Computed values

[r2SCAN] Ba3Y4O9 (#167): cell volume per atom = 17 Å³ per atom
[r2SCAN] ZnBe3Se4 (#121): cell volume per atom = 18 Å³ per atom
[r2SCAN] HfZrN2 (P63/mmc), no spin: cell volume per atom = 12 Å³ per atom
[r2SCAN] PbZrTiSnO6 (#160): cell volume per atom = 14 Å³ per atom